[HSE06 ΔSCF on r2SCAN+rVV10 geometries] non-crystalline HfO2 carrying 6.7 fluorine atoms per nm² of surface, surface Hf atom (bonded to 3 O and 4 F, and to N of the adsorbate; 2.6 Å below the adsorbate-free surface's top heavy atom) beside intact adsorbed Hf(NMe2)4, surface coverage 0.84 nm⁻² (remark: its lab check passed, but had no case like this; one small patch, and a learned potential made the glass; the surface is metastable, as it has a lower form; its calibration, in a metal, may not carry over; less sure for a transition metal in a compound): BE(Hf 4f7/2) relative to E_vac of the surface prior to adsorption (single-line experimental calibration) = 22.55 eV